{"formula": "Y2PtN2", "sg": "I4/mmm, no. 139", "xc": "GGA-PBEsol", "remark": "without LO-TO splitting", "ω_max(Γ) [1/cm]": 641}
{"formula": "LaTi2PdIr", "sg": "I4mm", "xc": "DFT-LDA", "density of electronic states g(E) within roughly 0.2 eV on either side of the Fermi level [states/eV per atom]": 0.743}
{"formula": "MgSc3Co2", "sg": "P4/mmm, no. 123", "xc": "r²SCAN", "mean atomic volume [Å3/atom]": 18.3}
{"formula": "Ga5AlSb6", "sg": "P31m, no. 157", "xc": "r²SCAN-L", "remark": "doubtful: it includes the strain energy of another functional's geometry", "ΔE_f [eV/atom]": -0.22}
{"formula": "ordered Zn0.25Hg0.75Se", "sg": "Cm, no. 8", "xc": "Stillinger-Weber (force field)", "bulk elastic modulus [GPa]": 56}
{"formula": "AuGaSe2", "sg": "I-42m, no. 121", "xc": "GGA-PBEsol", "mean atomic volume [Å3/atom]": 25.8}
{"formula": "Zr4AgGa", "sg": "I422, no. 97", "case": "uniaxial [100] strain of -2.4%, laterally clamped", "xc": "r²SCAN", "average nearest-neighbour interatomic distance [Å]": 2.794, "shortest bond length from Ag to its first coordination sphere [Å]": 2.586, "distance from silver to the furthest atom in its first coordination sphere [Å]": 2.920}
{"formula": "InAl3P2SbAs", "sg": "Cm", "xc": "r²SCAN", "CBM effective mass [mₑ]": 0.25}